We ran r²SCAN+D3(BJ)-ATM on the point defect Cu_i[0] in zirconium tantalum platinum selenide (ZrTa2Pt2Se10) in P3m1, #156 (45-site supercell, all Δμ = 0 relative to the elemental phases) (remark: doubtful: it includes the strain energy of another functional's geometry) and found that its formation enthalpy is 0.26 eV.
When a neutral In vacancy (next to 4 Sb) in In3Al2AsSb4 in C2 (30-atom cell, from the pure elements) is calculated with HSE06 hybrid DFT (remark: doubtful: it includes the strain energy of another functional's geometry), the formation enthalpy is 3.40 eV.
We ran rSCAN on the point defect Si_Ge[0] (site 3 of 3) in ordered Ge0.75Si0.25 in Pmc2_1, #26 (Ge-rich environment, 32 atoms per supercell) (remark: doubtful: it includes the strain energy of another functional's geometry) and found that its formation enthalpy is -0.12 eV.
We ran r²SCAN+D3(BJ)-ATM on the point defect V_Hf[0] in HfZrSe3Te in P-3m1, #164 (36-site supercell, all Δμ = 0 relative to the elemental phases) and found that its formation enthalpy is 8.06 eV.
When the point defect V_Ga[0] (site 4 of 5) in indium gallium antimonide (In2Ga5Sb7) in R3m, #160 (42-site supercell, all Δμ = 0 relative to the elemental phases) is calculated with PET-OMat-S (machine-learned potential), the formation enthalpy is 2.00 eV.
We ran PET-OMat-S+D3(BJ) (machine-learned potential) on the point defect Sb_As[0] (site 3 of 4) in Al3As2Sb in Pm, #6 (48-site supercell, all Δμ = 0 relative to the elemental phases) and found that its formation enthalpy is 0.68 eV.
When a neutral Pt vacancy (next to 4 Al and 8 Pt) in ZrPt6Al in P4/mmm (32-atom cell, from the pure elements) is calculated with PET-MAD-S 1.6 (machine-learned potential), the formation enthalpy is 1.46 eV.
We ran mBEEF on a neutral Sb interstitial in Ga3As2Sb in R3 (24-atom cell, from the pure elements) (remark: doubtful: it includes the strain energy of another functional's geometry) and found that its formation enthalpy is 3.56 eV.
We ran HSE06 hybrid DFT on the point defect V_H[0] in LiH3N3C3O3Cl in R3m, #160 (28-site supercell, all Δμ = 0 relative to the elemental phases) and found that its formation enthalpy is 3.11 eV.
When the point defect V_Ag[0] in calcium silver phosphide (CaAg4P2) in P4_2/mnm, #136 (28-site supercell, all Δμ = 0 relative to the elemental phases) is calculated with DFT (PBEsol), the formation enthalpy is 0.47 eV.
When the point defect V_Fe[0] in La-Fe-Ga compound LaFe2Ga9 in P6/mmm, #191 (24-site supercell, all Δμ = 0 relative to the elemental phases) is calculated with WC (remark: doubtful: it includes the strain energy of another functional's geometry), the formation enthalpy is 0.94 eV.
We ran OFR2 on the point defect V_Si[0] (site 1 of 7) in Si13C in Imm2, #44 (C-rich environment, 28 atoms per supercell) (remark: doubtful: it includes the strain energy of another functional's geometry) and found that its formation enthalpy is 2.50 eV.
When the point defect H_i[0] in lanthanum hafnium oxide (La2HfO5) in Cmcm, #63 (48-site supercell, all Δμ = 0 relative to the elemental phases) is calculated with r2SCAN meta-GGA, the formation enthalpy is 1.56 eV.
We ran PET-OMat-S (machine-learned potential) on the point defect H_i[0] in Pd-Zn compound PdZn8 in I4/mmm, #139 (Zn-rich environment, 27 atoms per supercell) and found that its formation enthalpy is 0.83 eV.
We ran HSE06 hybrid DFT on the point defect V_I[0] (site 2 of 3) in sodium silver iodide (Na4AgI5) in R-3m, #166 (30-site supercell, all Δμ = 0 relative to the elemental phases) (remark: doubtful: it includes the strain energy of another functional's geometry) and found that its formation enthalpy is 3.70 eV.
We ran SevenNet-0 (machine-learned potential) on the point defect Cr_Sc[0] in Sc2Cr2CSi2 in C2/m, #12 (28-site supercell, all Δμ = 0 relative to the elemental phases) and found that its formation enthalpy is 2.31 eV.
When the point defect V_O[0] (next to 2 Pt and 1 Ru) in ruthenium platinum oxide (RuPtO4) in P2_1/c, #14 (24-site supercell, all Δμ = 0 relative to the elemental phases) is calculated with r2SCAN meta-GGA, the formation enthalpy is 2.63 eV.
We ran SCAN+rVV10 on the point defect Xe_i[0] in scandium zirconium oxide (Sc2ZrO) in Cmmm, #65 (36-site supercell, all Δμ = 0 relative to the elemental phases) (remark: doubtful: it includes the strain energy of another functional's geometry) and found that its formation enthalpy is 7.30 eV.
When a neutral Nb vacancy in Nb2CSe2 in P-3m1 (35-atom cell, from the pure elements) is calculated with r²SCAN+SOC (remark: doubtful: it includes the strain energy of another functional's geometry), the formation enthalpy is 5.55 eV.
When the point defect Sn_i[0] in hafnium tin selenide (Hf4SnSe10) in C2/m, #12 (30-site supercell, all Δμ = 0 relative to the elemental phases) is calculated with HSE06+D3(BJ) (remark: doubtful: it includes the strain energy of another functional's geometry), the formation enthalpy is 0.02 eV.
We ran r2SCAN meta-GGA on the point defect In_Al[0] in indium gallium aluminum sulfide (InGa2AlS6) in C2/c, #15 (40-site supercell, all Δμ = 0 relative to the elemental phases) and found that its formation enthalpy is 1.15 eV.
When the point defect V_Si[0] in hafnium titanium silicide (Hf2TiSi2) in P4/mbm, #127 (30-site supercell, all Δμ = 0 relative to the elemental phases) is calculated with rev-vdW-DF2 (remark: doubtful: it includes the strain energy of another functional's geometry), the formation enthalpy is 3.52 eV.
We ran DFT (PBEsol) on the point defect Bi_Zr[0] in Hf-Zr-Zn-Bi compound Hf3Zr3ZnBi2 in P31m, #157 (27-site supercell, all Δμ = 0 relative to the elemental phases) and found that its formation enthalpy is 2.17 eV.
When the point defect V_In[0] (site 5 of 5) in In5GaP5As in Pmm2, #25 (24-site supercell, all Δμ = 0 relative to the elemental phases) is calculated with rMS-RPBEl (remark: doubtful: it includes the strain energy of another functional's geometry), the formation enthalpy is 3.17 eV.